hybrid DFT (HSE06) predicts that H_i in cubic zinc telluride (minimum-energy configuration at every charge state) (remark: not checked against measurements) has a P_min (q = -1, E_F at VBM), lowest principal value of the elastic dipole tensor P_ij (P > 0 for expansion) of 0.4 eV, an intermediate principal value of the elastic dipole tensor (positive = expansive) for charge state -1, Fermi level at the VBM of 1.7 eV and a most positive principal value of the elastic dipole tensor for charge state -1, Fermi level pinned at the VBM (positive for an expansive defect) of 2.0 eV.
DFT (r2SCAN) gives H_i in cubic boron nitride (minimum-energy configuration at every charge state) (remark: not checked against measurements) a P_min (q = +1, E_F at VBM), lowest principal value of the elastic dipole tensor P_ij (P > 0 for expansion) of 3.5 eV, an intermediate principal value of the elastic dipole tensor (positive = expansive) for charge state +1, Fermi level at the VBM of 5.4 eV and a most positive principal value of the elastic dipole tensor for charge state +1, Fermi level pinned at the VBM (positive for an expansive defect) of 22.1 eV.
hybrid DFT (HSE06) predicts that the V_O–V_Hf center in hafnium(IV) silicate [I4_1/amd, No. 141] (minimum-energy configuration at every charge state) (remark: the supercell may bias an open shell's anisotropy; not checked against measurements) has a P_min (q = -3, E_F at VBM), lowest principal value of the elastic dipole tensor P_ij (P > 0 for expansion) of 8.7 eV, an intermediate principal value of the elastic dipole tensor (positive = expansive) for charge state -3, Fermi level at the VBM of 12.3 eV and a most positive principal value of the elastic dipole tensor for charge state -3, Fermi level pinned at the VBM (positive for an expansive defect) of 20.9 eV.
DD-r2SCAN predicts that Cd on In's site in bixbyite In2O3 [Ia-3] (in its lowest form at each charge) (remark: the supercell may bias an open shell's anisotropy; not checked against measurements) has a minimum principal component of the elastic dipole tensor for q = 0 (positive = expansive) of 1.1 eV, an intermediate eigenvalue of the elastic dipole tensor in charge state 0 (positive for lattice expansion) of 3.4 eV and a highest principal component of the elastic dipole tensor, P_max (charge state 0, positive for expansion of the host) of 4.3 eV.
DFT (r2SCAN) gives Ge on Al's site next to a vacancy of N in wurtzite AlN [P63mc] (in its lowest form at each charge) (remark: not checked against measurements) a P_min (q = +2, E_F at VBM), lowest principal value of the elastic dipole tensor P_ij (P > 0 for expansion) of -5.2 eV, an intermediate principal value of the elastic dipole tensor (positive = expansive) for charge state +2, Fermi level at the VBM of -2.9 eV and a most positive principal value of the elastic dipole tensor for charge state +2, Fermi level pinned at the VBM (positive for an expansive defect) of 15.1 eV.
hybrid DFT (HSE06) gives the Li_Ga–F_O center in beta-gallia (minimum-energy configuration at every charge state) (remark: not checked against measurements) a P_min (q = -1, E_F at VBM), lowest principal value of the elastic dipole tensor P_ij (P > 0 for expansion) of 0.0 eV, an intermediate principal value of the elastic dipole tensor (positive = expansive) for charge state -1, Fermi level at the VBM of 0.6 eV and a most positive principal value of the elastic dipole tensor for charge state -1, Fermi level pinned at the VBM (positive for an expansive defect) of 1.6 eV.
DD-r2SCAN predicts that the V_C–V_C center in carbon [Fd-3m, No. 227] (minimum-energy configuration at every charge state) (remark: the spin is unsure) has a minimum principal component of the elastic dipole tensor for q = 0 (positive = expansive) of -10.4 eV, an intermediate eigenvalue of the elastic dipole tensor in charge state 0 (positive for lattice expansion) of 2.8 eV and a highest principal component of the elastic dipole tensor, P_max (charge state 0, positive for expansion of the host) of 10.7 eV.
hybrid DFT (HSE06) predicts that Sb_i in 4H-carborundum (in the lowest-energy configuration along its migration path) (remark: a rival form or path lies close; not checked against measurements) has a P_min (q = +3, E_F at VBM), lowest principal value of the elastic dipole tensor P_ij (P > 0 for expansion) of 27.6 eV, an intermediate principal value of the elastic dipole tensor (positive = expansive) for charge state +3, Fermi level at the VBM of 30.6 eV and a most positive principal value of the elastic dipole tensor for charge state +3, Fermi level pinned at the VBM (positive for an expansive defect) of 30.9 eV.
hybrid DFT (HSE06) predicts that O_i in hafnium zirconate [Pc, No. 7] (chemically ordered alloy, most stable configuration at every charge state) (remark: not checked against measurements) has a minimum principal component of the elastic dipole tensor for q = 0 (positive = expansive) of 1.1 eV, an intermediate eigenvalue of the elastic dipole tensor in charge state 0 (positive for lattice expansion) of 9.2 eV and a highest principal component of the elastic dipole tensor, P_max (charge state 0, positive for expansion of the host) of 15.8 eV.
hybrid DFT (HSE06) predicts that interstitial Fe in α-quartz SiO2 [P3221] (in the lowest form on its migration path) (remark: the supercell may bias an open shell's anisotropy; not checked against measurements) has a P_min (q = +2, E_F at VBM), lowest principal value of the elastic dipole tensor P_ij (P > 0 for expansion) of -2.3 eV, an intermediate principal value of the elastic dipole tensor (positive = expansive) for charge state +2, Fermi level at the VBM of -0.9 eV and a most positive principal value of the elastic dipole tensor for charge state +2, Fermi level pinned at the VBM (positive for an expansive defect) of 4.1 eV.
hybrid DFT (HSE06) predicts that the Sn_Ga–Li_Zn center in indium gallium zinc oxide [P2/m, No. 10] (chemically ordered cations, lowest-energy relaxed structure in each charge state) (remark: the pair may not be bound; the supercell may bias an open shell's anisotropy; not checked against measurements) has a P_min (q = +2, E_F at VBM), lowest principal value of the elastic dipole tensor P_ij (P > 0 for expansion) of 7.1 eV, an intermediate principal value of the elastic dipole tensor (positive = expansive) for charge state +2, Fermi level at the VBM of 10.6 eV and a most positive principal value of the elastic dipole tensor for charge state +2, Fermi level pinned at the VBM (positive for an expansive defect) of 19.2 eV.
DFT (PBEsol) gives Cu_i in tetragonal germanium oxide (in the lowest-energy configuration along its migration path) (remark: the supercell may bias an open shell's anisotropy; not checked against measurements) a P_min (q = +2, E_F at VBM), lowest principal value of the elastic dipole tensor P_ij (P > 0 for expansion) of 10.7 eV, an intermediate principal value of the elastic dipole tensor (positive = expansive) for charge state +2, Fermi level at the VBM of 19.2 eV and a most positive principal value of the elastic dipole tensor for charge state +2, Fermi level pinned at the VBM (positive for an expansive defect) of 26.9 eV.
DFT (r2SCAN) predicts that P_Si in sinoite (disilicon dinitride oxide) (minimum-energy configuration at every charge state) (remark: not checked against measurements) has a P_min (q = -1, E_F at VBM), lowest principal value of the elastic dipole tensor P_ij (P > 0 for expansion) of -2.2 eV, an intermediate principal value of the elastic dipole tensor (positive = expansive) for charge state -1, Fermi level at the VBM of 6.4 eV and a most positive principal value of the elastic dipole tensor for charge state -1, Fermi level pinned at the VBM (positive for an expansive defect) of 14.9 eV.
DD-r2SCAN gives a vacancy of O next to a vacancy of O in wurtzite BeO [P63mc] (in its lowest form at each charge) (remark: not checked against measurements) a P_min (q = +1, E_F at VBM), lowest principal value of the elastic dipole tensor P_ij (P > 0 for expansion) of -2.8 eV, an intermediate principal value of the elastic dipole tensor (positive = expansive) for charge state +1, Fermi level at the VBM of -1.9 eV and a most positive principal value of the elastic dipole tensor for charge state +1, Fermi level pinned at the VBM (positive for an expansive defect) of 3.8 eV.
DFT (PBEsol) gives Sb_Si in B20 cobalt monosilicide (remark: a doubtful electronic state; not checked against measurements) a lowest principal elastic dipole moment (positive sign: defect expands the lattice) of 13.1 eV, a middle principal value of the elastic dipole tensor P_ij (positive = expands the crystal) of 13.1 eV and an elastic dipole tensor, max. principal value (> 0 for expansion) of 16.4 eV.
DFT (r2SCAN) predicts that O_i in hexagonal lanthanum(III) oxide (minimum-energy configuration at every charge state) (remark: not checked against measurements) has a P_min (q = -2, E_F at VBM), lowest principal value of the elastic dipole tensor P_ij (P > 0 for expansion) of 3.2 eV, an intermediate principal value of the elastic dipole tensor (positive = expansive) for charge state -2, Fermi level at the VBM of 12.5 eV and a most positive principal value of the elastic dipole tensor for charge state -2, Fermi level pinned at the VBM (positive for an expansive defect) of 12.5 eV.